Task: estimate the r2SCAN+rVV10 result for rhombohedral Zn3BeS4 in R3m, No. 160.
Answer: net spin moment 0.00 μB/atom

Q: What does r2SCAN+U give for monoclinic Cu4Al7SbO16 in P2/m, No. 10 (remark: the magnetic order is undecided)?
A: The net spin moment is 0.07 μB/atom.

Task: estimate the r2SCAN result for Hg3Cd2 in Fdd2.
Answer: net spin moment 0.00 μB/atom

Task: estimate the r2SCAN result for NiAs-type IrSn.
Answer: net spin moment 0.00 μB/atom

Q: What does r2SCAN+U give for monoclinic ZnMnGe2O6 in C2/c, No. 15?
A: The net spin moment is 0.00 μB/atom.

Q: What does r2SCAN give for orthorhombic Sr16Nb7VO24N8 in Amm2, No. 38?
A: The net spin moment is 0.00 μB/atom.

Q: What does r2SCAN give for tetragonal Ti3Cu2 in I4/mmm, No. 139?
A: The net spin moment is 0.00 μB/atom.

Q: What does r2SCAN+rVV10 give for orthorhombic Tb3P2S in Immm, No. 71 (remark: 4f moments left out)?
A: The net spin moment is 0.00 μB/atom.

Task: estimate the r2SCAN+rVV10 result for Ni4Cu5 in P-3m1 (remark: the magnetic order is undecided).
Answer: net spin moment 0.00 μB/atom

Q: What does r2SCAN give for tetragonal SrCdAl3 in I-4m2, No. 119?
A: The net spin moment is 0.00 μB/atom.

Task: estimate the HSE06 result for CaIn2O4 in Pnma.
Answer: net spin moment 0.00 μB/atom

Task: estimate the r2SCAN result for Hg2SiO4 in Pnma.
Answer: net spin moment 0.00 μB/atom

Q: What does rev-vdW-DF2 give for cubic Ne63Tl in Fm-3m, No. 225 (remark: the magnetic order is undecided)?
A: The net spin moment is 0.02 μB/atom.

Q: What does HSE06 give for tetragonal NdCuOTe in P4/nmm, No. 129 (remark: 4f moments left out)?
A: The net spin moment is 0.00 μB/atom.

Q: What does r2SCAN give for Sr3Ni2O6 in I4/mmm?
A: The net spin moment is 0.00 μB/atom.

Task: estimate the r2SCAN result for orthorhombic Pb3TiO5 in Pmmn, No. 59.
Answer: net spin moment 0.00 μB/atom